Calculated properties

According to r2SCAN-D4/SMD//B3LYP-D4, the NH3-induced splitting of the Si–N bond in a water-solvated silicon nitride cluster (Si(NH2)3-NHSiH3) (3 additional explicit H₂O, etchant at 1 mol L⁻¹, associative reaction path) (remark: this method missed its lab check; ωB97M-V's Si-N barriers are far below those from measured etch rates) has a maximum Gibbs energy rise from the reactants or any minimum to a later transition state at 25 °C of 96.2 kJ/mol and a log10 of the Eyring rate constant per bond (s⁻¹) at 25 °C and 1 M etchant of -4.1.

According to PBE0-D3(BJ)/SMD//B3LYP-D4, the wet-etch step in which HCl in water breaks the Ga-N bond of the GaN cluster model Ga(OH)2(H2O)-NH2 (3 extra explicit H2O, [preassociated etchant] = 1 M, via initial coordination of the entering group to the metal) (remark: this method missed its lab check; the metal has fewer neighbors than in many solids, so may react far more easily than its film; the metal may hold too few waters; ωB97M-V's barriers on metals are below measured ones) has a maximum Gibbs energy rise from the reactants or any minimum to a later transition state at 25 °C of 42.9 kJ/mol and a lg(k/s⁻¹) per bond from Eyring theory at 25 °C and c(preassociated etchant) = 1 mol/L of 5.3.